crystal & space group & expt. & theory & remark & result \\
\hline
La8Ir5Ag & I-4 & - & DFT (r2SCAN) & - & shear elastic modulus 16 GPa; modulus of elasticity in tension 45 GPa \\
film of YSi2 (11-20) (P6/mmm) on TlInSe2 (100) (I4/mcm) & - & - & r2SCAN+rVV10 & this method failed a lab check: work of separation & work per unit area to separate the interface into two free surfaces 0.474 J/m2 \\
film of CdSe (110) (F-43m) on CuCl (110) (F-43m) & - & - & r2SCAN+rVV10 & - & work per unit area to separate the interface into two free surfaces 0.277 J/m2; closest atomic contact across the interface 2.32 angstrom; potential step due to the interface dipole -0.491 eV \\
film of La2O3 (0001) (P-3m1) on KLaTe2 (10-14) (R-3m) & - & - & r2SCAN+rVV10 & - & work per unit area to separate the interface into two free surfaces 0.872 J/m2; closest atomic contact across the interface 2.15 angstrom; potential step due to the interface dipole -0.652 eV \\
film of CoB (210) (Pnma) on Bi2GeO5 (100) (Cmc21) & - & - & r2SCAN+rVV10 & - & closest atomic contact across the interface 1.38 angstrom; potential step due to the interface dipole 0.936 eV \\
RuAl2 (001) (Fddd) grown on WS2 (0001) (P63/mmc) & - & - & r2SCAN+rVV10 with HSE06 band edges & - & hole barrier from the film into the substrate 1.08 eV; electron barrier from the substrate into the film 0.169 eV \\
Pt contact to CdS (000-1) & - & Pt on CdS: Schottky barrier for electrons 1.1 eV (300 K, n-type; average where reported values spread) & r2SCAN with HSE06 band edges & this method failed a lab check: a barrier's change between two contacts on one III–V crystal; this method failed a lab check: a barrier's change between two nitrides or other such compounds on Si or Ge & electron Schottky barrier 0.810 eV; hole Schottky barrier 1.35 eV \\
Ni(001) on Y2SiO5(−111) (X2 oxyorthosilicate structure) & - & - & r2SCAN+rVV10 with HSE06 band edges & - & electron Schottky barrier 2.79 eV \\
CoSi2 (111) (Fm-3m) on a Ba3P4 (010) (Fdd2) substrate & - & - & r2SCAN+rVV10 with HSE06 band edges & this method failed a lab check: a barrier's change between two metals on one substrate & electron Schottky barrier 0.666 eV; hole Schottky barrier 0.404 eV \\
P4/mbm Nb3Si2(100) on I-42d AgInS2(110) & - & - & r2SCAN+rVV10 & - & closest atomic contact across the interface 2.39 angstrom; potential step due to the interface dipole -1.85 eV \\
film of ZnO (10-10) (P63mc) on CdP2 (100) (Pna21), coincidence cell 3 & - & - & r2SCAN+rVV10 & - & work per unit area to separate the interface into two free surfaces 1.23 J/m2; closest atomic contact across the interface 2.21 angstrom; potential step due to the interface dipole 0.246 eV \\
1L-WSSe (Se side down)/NiSi2 (111) interface & - & - & r2SCAN+rVV10 with HSE06 band edges & this method failed a lab check: a barrier's change between two contacts, against spectra & electron Schottky barrier 1.07 eV; hole Schottky barrier 0.864 eV \\
Pt2Si (112) (I4/mmm) on a CdP2 (100) (Pna21) substrate & - & - & r2SCAN+rVV10 with HSE06 band edges & this method failed a lab check: a barrier's change between two metals on one substrate & electron Schottky barrier 1.15 eV; hole Schottky barrier 0.963 eV \\
Fddd Sc2S3(001) on P42/nmc HgI2(001) & - & - & r2SCAN+rVV10 & - & work per unit area to separate the interface into two free surfaces 0.274 J/m2; closest atomic contact across the interface 3.05 angstrom; potential step due to the interface dipole 0.358 eV \\
film of Cr3Si (100) (Pm-3n) on TiN (100) (Fm-3m) & - & - & r2SCAN+rVV10 & - & work per unit area to separate the interface into two free surfaces 2.54 J/m2; closest atomic contact across the interface 1.90 angstrom; contact potential difference Φ(film) − Φ(substrate) 1.29 eV \\
MnSc3C4 & Immm & - & r2SCAN+rVV10 & - & work of adhesion to Cu(111) (r2SCAN+rVV10) 2.22 J/m2; Cu(111) interface energy σ_int from r2SCAN+rVV10 1.86 J/m2; r2SCAN+rVV10 wetting ratio with Cu(111) 0.596 \\